orthorhombic ordered Ta₀.₄Nb₀.₆ (No. 69); r2SCAN+SOC; density of states within about 0.2 eV of the Fermi level 1.388 states/eV per atom
monoclinic In₂AgZn (No. 6); LDA (VWN); density of states within about 0.2 eV of the Fermi level 0.320 states/eV per atom